r²SCAN gives LaCN2Br (P21/m, #11) an average Br-site bond length (16 nearest neighbors) of 3.365 Å.